GaAl3P2Sb2 (space group Cm) was studied in DFT-HSE06, where its compression modulus equals 69 GPa.
GaAlNP (space group #31) was studied in PET-OMat-S (machine-learned potential), where its compression modulus equals 104 GPa.
Within DFT-r2SCAN, Na4NiPtSe4 (space group #8) is found to have a compression modulus of 38 GPa.
NiCuSn6 (space group #148) was studied in DFT-PBEsol, where its compression modulus equals 70 GPa.
YVN2 (space group #194) was studied in MACE-MPA-0 (machine-learned potential), where its compression modulus equals 164 GPa.
La4NiPdN4 (space group #65) was studied in DFT-PBEsol, where its compression modulus equals 122 GPa.
Within MACE-MPA-0 (machine-learned potential), Mg3Hf2TiN6 (space group C2/m) is found to have a compression modulus of 181 GPa.
Be4Sn4P4Bi3Sb (space group P1) was studied in MACE-MPA-0 (machine-learned potential), where its compression modulus equals 53 GPa.
In experiments on HgS (α (cinnabar), P3121), the bulk modulus is 19.4 GPa (298 K). Within PET-MAD-S 1.6+D3(BJ) (machine-learned potential), HgS (space group C2) is found to have a compression modulus of 28 GPa.
Sr3Cu2Ge3 (space group #63) was studied in DFT-PBEsol, where its compression modulus equals 48 GPa.
Experiment gives TiN (Fm-3m) a bulk modulus of 318 GPa (rock-salt). Within vdW-DF-cx, rock-salt titanium nitride is found to have a compression modulus of 296 GPa.
Nb3Ag2 (space group #69) was studied in PET-MAD-S 1.6 (machine-learned potential), where its compression modulus equals 140 GPa.
Within DFT-r2SCAN, β-MoNi4 is found to have a compression modulus of 249 GPa.
MgZn2NiO4 (space group #65) was studied in DFT-PBEsol, where its compression modulus equals 186 GPa.
Within DFT-PBEsol, PtPd2Al (space group #140) is found to have a compression modulus of 208 GPa.
Within HISS, Zn7S2Te5 (space group R3m) is found to have a compression modulus of 57 GPa.
W2SeTe3 (space group #6) was studied in rVV10, where its compression modulus equals 42 GPa.
Within MACE-MPA-0 (machine-learned potential), PtGaGe (space group #216) is found to have a compression modulus of 99 GPa.
VMnRuCo (space group #216) was studied in DFT-PBEsol, where its compression modulus equals 232 GPa.
Within DFT-PBEsol, MgRh3In2 (space group #164) is found to have a compression modulus of 163 GPa.
Ca2Pd3 (space group #64) was studied in DFT-PBEsol, where its compression modulus equals 79 GPa.
Ca3Pt4Ga2 (space group #12) was studied in DFT-PBEsol, where its compression modulus equals 88 GPa.
Cs3RbBr4F4 (space group #38) was studied in DFT-PBEsol, where its compression modulus equals 20 GPa.
Within DFT-PBEsol, Pt5Pd3 (space group #123) is found to have a compression modulus of 258 GPa.